Simulation summary

Cl4K2Pd (#123), Sb atom occupying a Pd lattice site (Sb_Pd), sublattice concentration 1/4 by PBE → total magnetic moment per cell 1 μ_B, largest atomic spin magnetic moment 0.271 μ_B
GeSSb2Te3, neutral Sb vacancy (V_Sb) (site 2 of 2) in a sheet, 28-site supercell by revTPSS (remark: doubtful) → total magnetic moment per cell 0.234 μ_B, largest atomic spin magnetic moment 0.040 μ_B
NbO4Sb (#33), Sn atom occupying a Sb lattice site (Sn_Sb), x_Sn = 12.5% by PBEsol → total magnetic moment per cell 1 μ_B, largest atomic spin magnetic moment 0.106 μ_B
CdTe2Zn (#160), neutral Cd vacancy (V_Cd), 28-site supercell by PBE+D3(BJ) (remark: doubtful: the moment doesn't fit the electron count, so bands are partly filled on this k-mesh) → total magnetic moment per cell 0.530 μ_B, largest atomic spin magnetic moment 0.111 μ_B
O6ScSr2V (#87), neutral O vacancy (Vac_O) (6-fold site), 30-site supercell by PBEsol → total magnetic moment per cell 2 μ_B, largest atomic spin magnetic moment 0.760 μ_B
Cd5Se4Te (#119), Bi atom occupying a Se lattice site (Bi_Se) (site 2 of 2), x_Bi = 25% by PBE (remark: doubtful) → total magnetic moment per cell 0.339 μ_B, largest atomic spin magnetic moment 0.137 μ_B
AlAs2In3P2 (#160), Ge atom occupying a P lattice site (Ge_P) (next to 1 Al and 3 In), x_Ge = 25% by AM05 (remark: doubtful) → total magnetic moment per cell 0.185 μ_B, largest atomic spin magnetic moment 0.100 μ_B
zincblende MgSe (#216), Al atom occupying a Mg lattice site (Al_Mg), x_Al = 12.5% by r2SCAN+D3(BJ) (remark: doubtful) → total magnetic moment per cell 0.000 μ_B, largest atomic spin magnetic moment 0.000 μ_B
wurtzite ZnO (P63mc), N substituting for O, 4.17% N by r2SCAN → total magnetic moment per cell 1 μ_B, largest atomic spin magnetic moment 0.318 μ_B
Al2InO6Sc (#146), neutral Al vacancy (V_Al) (site 2 of 2), 40-site supercell by r2SCAN → total magnetic moment per cell 3 μ_B, largest atomic spin magnetic moment 0.514 μ_B
As2K4Zn (#166), neutral interstitial Li atom (Li_i), 28-site supercell by PW91 (remark: doubtful: the moment doesn't fit the electron count, so bands are partly filled on this k-mesh) → total magnetic moment per cell 0.750 μ_B, largest atomic spin magnetic moment 0.177 μ_B
GeSi3 (#156), P atom occupying a Si lattice site (P_Si) (site 6 of 9), x_P = 2.78% by optB86b-vdW (remark: doubtful: the moment doesn't fit the electron count, so bands are partly filled on this k-mesh) → total magnetic moment per cell 0.728 μ_B, largest atomic spin magnetic moment 0.025 μ_B
wurtzite InN (P63mc), C substituting for N, 25% C by r2SCAN (remark: doubtful) → total magnetic moment per cell 0.330 μ_B, largest atomic spin magnetic moment 0.104 μ_B
antifluorite Rb2S (Fm-3m), neutral Rb vacancy, 24-atom cell by PBE → total magnetic moment per cell 1 μ_B, largest atomic spin magnetic moment 0.076 μ_B
Ge2HfO8Zr (#82), Nb atom occupying a Ge lattice site (Nb_Ge) (site 1 of 2), sublattice concentration 1/4 by PBEsol → total magnetic moment per cell 1 μ_B, largest atomic spin magnetic moment 0.650 μ_B
Li2NbO6Ta (#146), Mo atom occupying a Ta lattice site (Mo_Ta), sublattice concentration 1/4 by HSE06 (remark: doubtful) → total magnetic moment per cell 1 μ_B, largest atomic spin magnetic moment 0.451 μ_B